Computed values

Task: estimate the DFT-PBEsol result for hafnium tungsten oxide (HfWO5) (C2, monoclinic) (ε_biax = +3.6% in the (100) plane).
Answer: mean in-plane stress σ_∥ (positive = tensile) 8.501 GPa